According to r²SCAN+rVV10, Y2MnCo in R3m, rhombohedral has a NN Mn–Co separation of 2.25 Å, a NN Y–Co separation of 2.89 Å and a NN Y–Mn separation of 2.95 Å. According to r²SCAN+rVV10, C10H10O6 in C2/c has a splitting of the top two valence bands of 0.39 eV. According to DFT (r2SCAN), Sc4MgPtCu2 in R-3m, rhombohedral has a NN Sc–Pt separation of 2.71 Å, a NN Sc–Cu separation of 2.75 Å and a NN Sc–Mg separation of 2.95 Å. At the DFT (r2SCAN) level, TiPtCuAu in I-4m2, tetragonal shows an interband part of Im ε(ω) at a photon energy of 0.5 eV of 59, an interband part of Im ε(ω) at a photon energy of 0.75 eV of 42, an interband part of Im ε(ω) at a photon energy of 1 eV of 28, an interband part of Im ε(ω) at a photon energy of 1.25 eV of 24, an interband part of Im ε(ω) at a photon energy of 1.5 eV of 27 and an interband part of Im ε(ω) at a photon energy of 2 eV of 27. According to DFT (r2SCAN), ScIrCuSi2 in I-4m2, tetragonal has an interband part of Im ε(ω) at a photon energy of 0.5 eV of 64, an interband part of Im ε(ω) at a photon energy of 0.75 eV of 54, an interband part of Im ε(ω) at a photon energy of 1 eV of 38, an interband part of Im ε(ω) at a photon energy of 1.25 eV of 25, an interband part of Im ε(ω) at a photon energy of 1.5 eV of 20 and an interband part of Im ε(ω) at a photon energy of 2 eV of 16. According to DFT (r2SCAN), HfV2Mo in Immm, orthorhombic has a Hf 5d electron count per atom (filled states) of 3.1, an occupied Hf 5d band centre relative to E_F of -1.87 eV, a V 3d electron count per atom (filled states) of 3.8, an occupied V 3d band centre relative to E_F of -1.32 eV, a Mo 4d electron count per atom (filled states) of 5.5 and an occupied Mo 4d band centre relative to E_F of -1.91 eV. At the DFT (r2SCAN) level, Sr2Mg3Cd in R-3m shows an average Bader volume of Sr of 23.9 Å3, an average Bader volume of Mg of 28.1 Å3 and an average Bader volume of Cd of 48.8 Å3. According to DFT (r2SCAN), Ag3GaBr2F6 in C2/m, monoclinic has a density of states at the Fermi level of 0.33 per eV per atom. At the DFT (r2SCAN) level, PdPtZn3 in Cmcm, orthorhombic shows a Drude plasma energy ħΩ_p of 6.82 eV, a square root of the mean-square Fermi velocity of 9.23 ×10⁵ m/s, an interconnect figure of merit ρλ of 10.0 ×10⁻¹⁶ Ω m², an ω_p,min of 5.65 eV, a maximum plasma frequency of 7.39 eV and a ρλ product along the best axis of 8.28 ×10⁻¹⁶ Ω m². According to DFT (r2SCAN), FeIr5 in P-62m, hexagonal has a rigidity modulus of 146 GPa, a modulus of elasticity of 380 GPa, a Poisson ratio of 0.31, a crystal density of 20.2 g/cm3, a B of 326 GPa and a universal anisotropic index of 0.17. At the DFT (r2SCAN) level, Zr2Pd2Ag2InAl in P-4m2 shows a bulk resistivity times mean free path along the axis where the product is largest of 21.0 ×10⁻¹⁶ Ω m². At the DFT (r2SCAN) level, Sc2Pd6Al in R-3m shows a crystal density of 8.35 g/cm3. According to r²SCAN+rVV10, CoCrS2 in P-4m2 has a K_0 of 35 GPa. At the DFT (r2SCAN) level, MgPt7Sn2P2 in I4/mmm shows a Re ε_r at 633 nm wavelength of -3.1 and an ε_2 at 633 nm of 27. According to DFT (r2SCAN), Ag3GeS4 in I-42m, tetragonal has a volume-specific absorption cross-section σ_abs/V of a small sphere in H₂O (400–700 nm) of 5.0 μm²/μm³ and a volume-specific absorption cross-section σ_abs/V of a small sphere in H₂O (700–1350 nm) of 17 μm²/μm³. At the DFT (r2SCAN) level, Ti2Ta2In in I4/mmm shows a Drude plasma energy ħΩ_p of 4.46 eV, a square root of the mean-square Fermi velocity of 3.92 ×10⁵ m/s, an interconnect figure of merit ρλ of 10.1 ×10⁻¹⁶ Ω m², an ω_p,min of 1.86 eV, a maximum plasma frequency of 5.30 eV and a ρλ product along the best axis of 7.23 ×10⁻¹⁶ Ω m².